Calculated properties

| crystal | space group | method | ΔEf [eV atom⁻¹] |
|---|---|---|---|
| tetragonal NdMn2SnSi | I4mm, #107 | DFT-r2SCAN | -0.49 |
| CuAsF5 | Cc | r²SCAN+rVV10 | -2.03 |